Simulation summary

Cl_Ni at the Si-terminated NiSi2(111)/Ta-terminated WC-type TaN(0001) coincidence interface, one solute atom per 0.88 nm², with TaN strained -1% and -1% to fit a 7:12 surface-cell match at 10.9° rotation | r²SCAN (remark: not checked against measurements; an idealized interface, with no sites tried inside the TaN; the host has moments that may be an artifact; the conductor would break within itself first) | fracture-surface segregation energy of a substitutional solute relative to bulk NiSi2, solute on the NiSi2 side (negative if bound) -5.54 eV